Computed values

A15 Nb₃Ge (Pm3̄n), Zn-for-Nb substitution (ZnNb), substituted fraction x = 1/24 by r2SCAN meta-GGA => DOS within ~0.4 eV of EF 0.843 states/eV per atom
La₁₂Y₃In (P4/mmm), neutral La antisite on the Y site (LaY) (site 1 of 2), simulation box of 32 atoms by r2SCAN meta-GGA => DOS within ~0.4 eV of EF 1.407 states/eV per atom
BaInP (Pnma) by HSE06 hybrid DFT => DOS within ~0.4 eV of EF 0.124 states/eV per atom
CrAl (Imma), neutral Al antisite on the Cr site (AlCr), simulation box of 36 atoms by DFT (PBEsol) => DOS within ~0.4 eV of EF 0.748 states/eV per atom, spin polarization ratio near the Fermi energy -2.35 %, net magnetic moment of the simulation cell (spin only) 1.23 μ_B, largest local magnetic moment (spin contribution) 0.807 μ_B
Mn7FePd6Ni2 (C2) by r2SCAN meta-GGA (remark: not the ground state; doubtful: it relaxed to a cell whose proportions differ from the given one's by over 8%) => DOS within ~0.4 eV of EF 0.447 states/eV per atom, spin polarization ratio near the Fermi energy -39.61 %, largest local magnetic moment (spin contribution) 4.175 μ_B, excess enthalpy over a mechanical mixture of I4/mmm Mn₄Pd₃Ni and I4/mmm Fe₄Pd₃Ni 14.69 meV atom⁻¹
La₄As₂SbBi (P2/m), neutral vacant La site (VLa) (next to 3 As, 1 Bi and 2 Sb), simulation box of 32 atoms by DFT (PBEsol) => DOS within ~0.4 eV of EF 0.249 states/eV per atom
Zr₂PtGa₃ (P6₃/mmc), neutral B interstitial (Bᵢ), simulation box of 36 atoms by r2SCAN meta-GGA => DOS within ~0.4 eV of EF 0.591 states/eV per atom
Sc₅Al₃ (C2/m), Zn-for-Al substitution (ZnAl) (next to 12 Sc), substituted fraction x = 1/12 by HSE06 hybrid DFT => DOS within ~0.4 eV of EF 0.647 states/eV per atom
CaMg2Au2 (I4/mmm) by r2SCAN+SOC => DOS within ~0.4 eV of EF 0.406 states/eV per atom
Ir₄Ni₅ (I4/mmm), neutral vacant Ir site (VIr), simulation box of 27 atoms by HSE06 hybrid DFT => DOS within ~0.4 eV of EF 0.837 states/eV per atom
Pd₆CuBi (P4/mmm), neutral Cu antisite on the Pd site (CuPd) (next to 2 Bi, 2 Cu and 8 Pd), simulation box of 32 atoms by r2SCAN+SOC => DOS within ~0.4 eV of EF 0.768 states/eV per atom
Fe₃CoSi₄ (R3), Cu-for-Fe substitution (CuFe), substituted fraction x = 1/12 by HSE12s => DOS within ~0.4 eV of EF 0.147 states/eV per atom, spin polarization ratio near the Fermi energy 23.22 %, net magnetic moment of the simulation cell (spin only) 21 μ_B, largest local magnetic moment (spin contribution) 2.180 μ_B
Ti₈TaW₂₇ (P3m1) by vdW-DF-cx => DOS within ~0.4 eV of EF 0.746 states/eV per atom
La2NiCu3Si4 (P-4m2), Zn substituting for Cu (site 1 of 3), 1 in 9 by HISS => DOS within ~0.4 eV of EF 0.254 states/eV per atom
Sc₇P₃ (P6₃mc), neutral Sc interstitial (Scᵢ), simulation box of 40 atoms by HSE06 hybrid DFT => DOS within ~0.4 eV of EF 0.582 states/eV per atom
ordered Hf₀.₂₅Ti₀.₇₅N (I4/mmm), neutral vacant Ti site (VTi) (site 2 of 2), simulation box of 32 atoms by r2SCAN meta-GGA => DOS within ~0.4 eV of EF 0.371 states/eV per atom
PdNiGe₂ (P2₁/m), Ga-for-Ge substitution (GaGe) (8-fold site), 25% Ga-doped by DFT (PBEsol) => DOS within ~0.4 eV of EF 0.294 states/eV per atom
PtCu₆ (R3̄) by r2SCAN meta-GGA => DOS within ~0.4 eV of EF 0.304 states/eV per atom
Mg₃Y₄Ir (P4/mmm), Lu-for-Y substitution (LuY) (14-fold site), substituted fraction x = 1/16 by r2SCAN meta-GGA => DOS within ~0.4 eV of EF 0.746 states/eV per atom
Sc₂CrIr₅B₂ (P4/mbm), Mo-for-Cr substitution (MoCr), substituted fraction x = 1/4 by N12 => DOS within ~0.4 eV of EF 0.513 states/eV per atom, spin polarization ratio near the Fermi energy 37.25 %, net magnetic moment of the simulation cell (spin only) 8.869 μ_B, largest local magnetic moment (spin contribution) 2.590 μ_B
Zr2CuGe4 (Cmcm) by v2-sregTM => DOS within ~0.4 eV of EF 0.296 states/eV per atom
TaRuB (Pmma), neutral vacant B site (VB) (9-fold site), simulation box of 36 atoms by HSE06 hybrid DFT => DOS within ~0.4 eV of EF 0.321 states/eV per atom
Mn₃PtN (P4̄m2), neutral O interstitial (Oᵢ), simulation box of 40 atoms by r2SCAN meta-GGA => DOS within ~0.4 eV of EF 0.417 states/eV per atom, spin polarization ratio near the Fermi energy 3.68 %, net magnetic moment of the simulation cell (spin only) 1.484 μ_B, largest local magnetic moment (spin contribution) 3.598 μ_B
bcc V, substitutional Pb (Pb_V), substituted fraction x = 1/54 by HSE06 hybrid DFT => DOS within ~0.4 eV of EF 1.057 states/eV per atom
Sc3Ru3Ge2Si (P-62m), neutral Ru vacancy, 27-atom cell by r2SCAN meta-GGA => DOS within ~0.4 eV of EF 0.362 states/eV per atom
Sc2SnAs (R-3m) by optB88-vdW => DOS within ~0.4 eV of EF 0.401 states/eV per atom
Hf₄FeIr₃ (I4/mmm), neutral Fe antisite on the Hf site (FeHf), simulation box of 32 atoms by DFT (PBEsol) => DOS within ~0.4 eV of EF 0.730 states/eV per atom, spin polarization ratio near the Fermi energy -1.58 %, net magnetic moment of the simulation cell (spin only) 8.702 μ_B, largest local magnetic moment (spin contribution) 3.044 μ_B
Ba₅Pt₂In (Fmmm) by HSE06 hybrid DFT => DOS within ~0.4 eV of EF 0.603 states/eV per atom
Hf7C2N5 (I4/mmm) by DFT (PBEsol) => DOS within ~0.4 eV of EF 0.247 states/eV per atom, G_VRH 184.6 GPa, VRH Young's modulus 452.1 GPa, elastic tensor component C11 509.0 GPa, elastic tensor component C12 203.5 GPa, elastic tensor component C13 109.5 GPa
IrPt₂Ni₃Al₆ (P4mm), neutral vacant Pt site (VPt) (next to 8 Al, 1 Ni and 5 Pt), simulation box of 48 atoms by SG4 (remark: doubtful: a reported test of magnetic order or of stability may not show what is said of it) => DOS within ~0.4 eV of EF 0.378 states/eV per atom
EuAl₂Ge₂ (P3̄m1), neutral Al antisite on the Eu site (AlEu), simulation box of 30 atoms by DFT (PBEsol) => DOS within ~0.4 eV of EF 1.211 states/eV per atom, spin polarization ratio near the Fermi energy 85.23 %, net magnetic moment of the simulation cell (spin only) 34.3 μ_B, largest local magnetic moment (spin contribution) 6.760 μ_B
Cs₂TcBr₄I₂ (I4/mmm), neutral vacant Cs site (VCs), simulation box of 36 atoms by HSE06 hybrid DFT (remark: doubtful: the run may have ended in a false, metastable or unconverged electronic or spin state) => DOS within ~0.4 eV of EF 0.412 states/eV per atom